{"compound": "Rb₄CuAu₃O₈", "space_group": "Cm", "method": "r2SCAN", "energy of mixing from RbCuO2 and RbAuO2 in the Cmcm structure [meV/atom]": 5.646}
{"compound": "Rb₄Cu₃AuO₈", "space_group": "Cm", "method": "PBEsol", "remark": "doubtful: it relaxed to a cell whose proportions differ from the given one's by over 8%", "energy of mixing from RbCuO2 and RbAuO2 in the Cmcm structure [meV/atom]": 4.457, "hole mass (harmonic mean over directions) [m_e]": 2.289}